Sc3RuRh2Ga3 (P-62m) was studied in LDA (remark: doubtful: it includes the strain energy of another functional's geometry), where its formation energy per atom equals -0.79 eV atom⁻¹.
Within PET-MAD-S 1.6 (machine-learned potential), MgPb7SSe7 (P3m1) is found to have a formation energy per atom of -0.63 eV atom⁻¹.
MoSe6W (C2/m) was studied in PBEsol, where its formation energy per atom equals -0.26 eV atom⁻¹.
RbCd4P2As (R-3m) was studied in PBEsol, where its formation energy per atom equals -0.20 eV atom⁻¹.
Within PBEsol, infinite-layer CuO2Sr is found to have a formation energy per atom of -1.79 eV atom⁻¹.
Within HSE06, Na2Rh (Fm-3m) (remark: doubtful: the run may have ended in a false, metastable or unconverged electronic or spin state) is found to have a formation energy per atom of 0.70 eV atom⁻¹.
Au2GeMg2Si3Sr2 (C2) was studied in r2SCAN+SOC, where its formation energy per atom equals -0.55 eV atom⁻¹.
Ti2MoNbC4 (P4mm) was studied in HSE06, where its formation energy per atom equals -0.67 eV atom⁻¹.
TaOs2In (Fm-3m) was studied in r2SCAN+rVV10, where its formation energy per atom equals -0.15 eV atom⁻¹.
HfTa2Ti3N6 (P-6m2) was studied in r2SCAN+SOC, where its formation energy per atom equals -1.63 eV atom⁻¹.
Within MACE-MPA-0 (machine-learned potential), Cu3Nb4 (P6/mmm) is found to have a formation energy per atom of 0.00 eV atom⁻¹.
Within PBEsol, BiK2Na (P6_3/mmc) is found to have a formation energy per atom of -0.40 eV atom⁻¹.
Within PBEsol, Br4K3Na (Cmmm) is found to have a formation energy per atom of -1.79 eV atom⁻¹.
Within SevenNet-l3i5 (machine-learned potential), Au2CuIn2Pd (P-4m2) is found to have a formation energy per atom of -0.11 eV atom⁻¹.
Within PBEsol, AsRbSr (P4/nmm) is found to have a formation energy per atom of -0.77 eV atom⁻¹.
AsCa2Mg2P2SbSr2 (Cm) was studied in LDA, where its formation energy per atom equals -1.09 eV atom⁻¹.
Within WC, K3TeH (Pm-3m) (remark: doubtful: it includes the strain energy of another functional's geometry) is found to have a formation energy per atom of -0.70 eV atom⁻¹.
Within WC, C3MoNbW (Cm) (remark: doubtful: it includes the strain energy of another functional's geometry) is found to have a formation energy per atom of -0.22 eV atom⁻¹.
BaCaSe3Zn (Cmcm) was studied in r²SCAN, where its formation energy per atom equals -1.84 eV atom⁻¹.
Ti3O (Cmmm) was studied in PBEsol, where its formation energy per atom equals -1.50 eV atom⁻¹.
Within vdW-DF2, CuPSe (Pmn2_1) is found to have a formation energy per atom of -0.01 eV atom⁻¹.
AlCu2W (P4/mmm) was studied in LDA, where its formation energy per atom equals 0.02 eV atom⁻¹.
Within PET-OMAD-S (machine-learned potential), VIr (I41/amd) is found to have a formation energy per atom of -0.45 eV atom⁻¹.
Within MS-B86bl, Mo2Ta3W (P4/mmm) is found to have a formation energy per atom of -0.16 eV atom⁻¹.